DFT results

[r²SCAN] CsBaSb (P4/nmm): D_calc = 3.975 g/cc, mean NN distance = 3.696 Å, lattice parameter a = 6.104 Å, c = 8.789 Å, mean bond length between the Sb site and its 4 nearest neighbours = 3.537 Å